Formula  Space group  Case  Theory  Remark  Result
4H-silicon carbide  -  vanadium substituting for Si neighboring the C self-interstitial, 4H polytype, charge +2, spin 1/2, on the quasi-cubic site of Si, about Cs symmetry, nucleus: Si with 4 C at 1.87 to 1.88 Å, 3.27 Å from the atom with the most spin, mean of 2 alike  DD-PBE0 on HSE06 geometries  -  N↑ − N↓ in the atom's Voronoi cell 0.010 electrons
AlSb  F-43m  Re on Al's site  r²SCAN+rVV10  this charge state isn't settled  Bader charge on Re for defect charge state q = +1 0.07 e
AlN(101̄0) surface with every topmost Al capped by one NH₂ and every topmost N by one H  -  surface N atom (bonded to H and Al, and to Sn of the adsorbate; accepting an H bond from N; level with the adsorbate-free surface's top heavy atom) beside the adsorbed product of the step N-H* + Sn(NMe2)4 → N-Sn(NMe2)3* + HNMe2, areal coverage of 1.08 per square nanometer  PBEsol ΔSCF on r²SCAN+rVV10 geometries  its lab check passed, but had no case like this; the product may have lower forms  N 1s binding energy (referenced to the vacuum level of the adsorbate-free surface, calibrated to one measured line) 400.51 eV; N 1s binding energy shift relative to the substrate peak -0.43 eV
Al(C₂H₅)Cl₂* on Al/Ru-terminated RuAl(110)  -  -  r²SCAN+rVV10//rev-vdW-DF2  the same calculation in rev-vdW-DF2 missed its lab check; the slab's lower magnetic state isn't used  adsorption energy (negative values indicate binding) -2.69 eV; formation energy taking Al(s), CH₄(g), HCl(g) and H₂(g) as the reference states -3.36 eV
α-quartz silicon dioxide  P3₂21  Al substituting for Si neighboring C substituting for Si (AlSi–CSi), overall spin moment 1 μB when the defect charge is 0, 0 μB when it is -1  HISS  one vibration describes it poorly; such values missed their lab check  S (q = 0, from the q = -1 geometry) 57; effective mode energy in charge state 0, one-dimensional 0/-1 configuration coordinate 30 meV; S (q = -1, from the q = 0 geometry) 36; effective mode energy in charge state -1, one-dimensional 0/-1 configuration coordinate 71 meV; emission linewidth at 0 K for electron capture by the 0 charge state 0.54 eV
TiTaN2  I41/amd  Re on Ta's site, an ordered alloy  r²SCAN  not checked against measurements  solution energy of Re relative to bulk Re and bulk Ta 3.05 eV
the aqueous cleavage of the Ge-Si bond of Ge(OH)3-SiH3 (a cluster model of SiGe) by water (helped by H3PO4)  -  3 further explicit waters, etchant at 1 mol/L, direct path with no adduct  ωB97M-V/SMD//B3LYP-D4  this method missed its lab check; ωB97M-V's barriers for Ge and SiGe are far above those from measured etch rates  gas-phase electronic contribution to the activation free energy at 25 °C 84.0 kJ mol⁻¹; implicit-solvent correction to the activation free energy at 25 °C 46.2 kJ mol⁻¹; vibrational zero-point term in the activation Gibbs energy at T = 25 °C -1.3 kJ mol⁻¹; thermal enthalpy part of the Gibbs energy barrier at 25 °C -1.0 kJ mol⁻¹; contribution of the entropy of activation to ΔG‡ at 25 °C (−TΔS‡) 54.2 kJ mol⁻¹
cubic nickel disilicide  Fm3̄m  fluorite structure, (111)[112̄] shear, other stress components relaxed  r²SCAN  -  lowest phonon frequency at 23.8% shear strain (small-supercell wavevectors, translational modes excluded, negative if imaginary) 2.69 THz
near-interface H-decorated Al_Si defect in the polar-face SiO₂/4H-SiC stack  -  depth 3.2 Å in the 4H-SiC, SiO₂ on Si-face (0001), interface 1  HSE  one site in one model; not checked against measurements  dissociation energy to interstitial H 7.0 Å inside the 4H-SiC, Fermi level at the top of the 4H-SiC valence band 1.26 eV; energy gained by moving H from an interstitial site 7.0 Å into 4H-SiC to the bound site, E_F at the gap centre of 4H-SiC 1.43 eV; binding energy (positive if bound) relative to interstitial H 7.0 Å into the 4H-SiC, Fermi level at the CBM of 4H-SiC -1.25 eV
the aqueous cleavage of the Ge-O bond of Ge(OH)-OGeOH (a cluster model of GeO) by HF with H3O⁺  -  3 further explicit waters, etchant at 1 mol/L, its parts already together, an alternative to the lowest path found, associative path  r²SCAN-D4/SMD//B3LYP-D4  this method missed its lab check; rough, as a constrained structure stands in for a saddle  ΔG‡(25 °C, largest rise from reactants or any earlier minimum) 28.7 kJ mol⁻¹
thermal ALD of Mo on Mo(111) using Cp2MoH2 followed by H₂O  -  doses: 10 Pa for 2 s then 100 Pa for 10 s, with 5 s purges  a mean-field microkinetic model on r²SCAN+rVV10//rev-vdW-DF2 (worse than guessing on published processes)  this model missed its lab check; the precursor already loosens a ligand as it lands; the model has no sink for the precursor's carbon, so any that stays limits growth; saturation is unsure, as dense layers rebuild the surface; self-limited growth, with solid MoO2 favoured  net GPC (Mo, 200 °C) 0.37 atoms/nm²; net GPC (Mo, 300 °C) 2.5 atoms/nm²
hexagonal lanthanum(III) oxide  P3̄m1  vanadium substituting for La, overall spin moment 2 μB when the defect charge is 0, 3 μB when it is -1  HISS  such values missed their lab check  relaxation energy in charge state 0, from the equilibrium geometry of charge state -1 2.46 eV
gas-phase ion-pair formation e⁻ + Hf(NHtBu)(OMe)3 → Hf(OMe)3⁻ + NHtBu⁺ (rearranged) + e⁻  -  -  ωB97M-V//ωB97X-D3(BJ)  not checked against measurements  0 K thermochemical threshold energy 8.93 eV
product complex of the gas-phase protolysis NbCp(CO)4 + CH3OH → Nb(CH3O)(CO)4 + CpH  -  multiplicity = 1  ωB97X-D3(BJ)  -  S_rel (298 K, 1 bar, separated reactants as zero) -163.6 J/(mol K); Hirshfeld partial charge summed over the first reactant's atoms 0.28 e
Ga₂O₃ with an amorphous structure  -  O atom (bonded to 3 Ga; 3.74 Å from the defect) at an O vacancy (charge +2; the missing O was bonded to 4 Ga; nearest metals Ga at 2.1 Å, Ga at 2.1 Å, Ga at 2.3 Å, Ga at 2.4 Å and Ga at 3.1 Å)  r²SCAN  not checked against measurements; a learned potential made the glass; without the cell's charged background, about 0.2 eV higher per unit of positive charge; with the core hole its sign may differ  initial-state ΔBE(O 1s) vs. the O mean in the defect-free film 0.69 eV; ΔE_B(O 1s, initial state) with respect to the same site in the defect-free cell 0.18 eV
alpha-aluminium oxide  -  Na substituting for Al (NaAl), overall spin moment 3 μB when the defect charge is +1, 2 μB when it is 0  DD-r²SCAN  the spin is unsure; such values missed their lab check  vertical emission energy for radiative electron capture at charge state +1 6.74 eV; vertical photoionization energy for electron emission from charge state 0 9.86 eV; vertical emission energy for radiative hole capture at charge state 0 0.29 eV; E_abs for hole photoemission to the valence band from q = +1 (vertical) 3.41 eV
amorphous Si2N2O with 1.7 NH2, 3.4 OH and 3.4 NH per nm²  -  etch step (*N)(*O)2Si(NH2) + HF(g) → (*N)(*O)2SiF + NH3(g) (HF replacing NH2), at the Si that starts bonded to O at 1.63, O at 1.64, N at 1.71 and N at 1.72 Å, whose 1.71 Å bond breaks, 1.18 nm² cell  HSE06-D3(BJ)//r²SCAN+rVV10  its edge-sharing tetrahedra may be unusually reactive; one patch of a glass that a learned potential made; one site of one small amorphous model; the surface is metastable, as it has a lower form  computed post-step slab gap (thin slab, incl. surface states, free of gaseous products) 5.27 eV; slab HOMO energy vs. vacuum after reaction, with any gas-phase product removed -6.60 eV; lowest unoccupied energy level of the slab relative to vacuum after the reaction step and removal of any gaseous product -1.33 eV
hydrogen adatom on Si-terminated PtSi(011) (lattice axes b < a < c) bearing 10.1 preadsorbed F atoms per square nanometre  -  surface cell area 1.58 nm²  rev-vdW-DF2  the surface itself rearranges; the layer rearranges into a lower form than its reference; the layer has a lower arrangement that the search missed; may include a further rebuilding of the surface  net Bader charge of the adsorbate 0.02 e; ΔWF on adsorption -0.02 eV; maximum harmonic vibrational wavenumber of the adsorbate 2134 cm^-1
antipolar o-ZrO₂ (Pbca) with 6.25% Mg cation substitution compensated by 3.12% vacancies on the O sublattice  -  film constrained in plane to the (001) net of the polar phase, biaxially strained by +2%, own lowest-energy orientation, alloy modeled by one Zr₃₀Mg₂O₆₂ SQS  r²SCAN  not checked against measurements  computed bandgap energy (counting any defect levels) 4.0 eV
SiH₃SiHSiH₃ on EtCp-covered Co/Si-terminated CoSi(100) (1.9 EtCp per nm²)  -  surface cell area 1.56 nm²  rev-vdW-DF2  -  nearest surface Co distance from adsorbate Si 2.28 angstrom; shortest bond from adsorbate Si to surface Si 2.72 angstrom; nearest surface Co distance from adsorbate H 1.53 angstrom; longest Si-H bond length in the adsorbate 1.87 angstrom; d_max(Si-Si) within the adsorbate 2.42 angstrom
antipolar o-Hf₀.₅Zr₀.₅O₂ (Pbca) with 12.5% La cation substitution compensated by 3.12% vacancies on the O sublattice  -  film constrained in plane to the (001) net of the polar phase, biaxially strained by -2%, own lowest-energy orientation, alloy modeled by one Hf₁₄Zr₁₄La₄O₆₂ SQS  GGA-PBEsol  not checked against measurements  energy with respect to the monoclinic-phase film -30.0 meV per formula unit
HBr-covered GaAs(110) (0.7 HBr/nm², initially bare)  -  1.35 nm² surface cell  HSE06//r²SCAN+rVV10  r2SCAN+rVV10 missed its lab check on level shifts  vacuum level shift relative to the unmodified surface, referenced to the electrostatic potential deep in the slab 0.26 eV
Al₂O₃/Ge(001)  -  Ge atom (bonded to 1 O at 1.86 Å, 1 F at 2.02 Å and 3 Ge at 2.49 to 2.69 Å; bonded to the added F; 0.2 Å into the Ge from the interface) at a Ge dangling bond (backed by three Ge) with added F (charge 0; 0.1 Å into the amorphous Al2O3 from the interface) in a stack  HSE  one small model of the interface; includes a wider rearrangement of the stack  ground-state intrinsic atomic orbital (IAO) charge on the germanium atom 0.74 e
silicon  -  substitutional Ga impurity neighboring the Ni interstitial (Ga(Si)–Niᵢ), charge 0, spin 1/2, about Cs symmetry, nucleus: Si with 1 Ni at 2.31 Å and 4 Si at 2.35 to 2.46 Å, 2.31 Å from the atom with the most spin  r²SCAN on HSE06 geometries  -  N↑ − N↓ in the atom's Voronoi cell 0.067 electrons